Fe2Ge in No. 189 by PBEsol => electronic DOS in a window of about ±0.2 eV centered on the Fermi energy 0.665 states/eV per atom, spin polarization near E_F -59.92 %, Hill-averaged shear modulus G_H 54.83 GPa, E_VRH 149.4 GPa, c11 287.1 GPa, c12 184.0 GPa
CsVMo2O8, (10-10) film, about 15 Å thick, with Cr for the outermost Mo by HSE06 => ionization potential 5.03 eV
holmium orthovanadate(100) surface in No. 141, 7.1 Å thick film by rev-vdW-DF2+U => largest atomic spin magnetic moment 3.938 μB
Mn2Ti7(110) surface in No. 12, 11.5 Å thick film by r2SCAN => electronic DOS in a window of about ±0.2 eV centered on the Fermi energy 0.968 states/eV per atom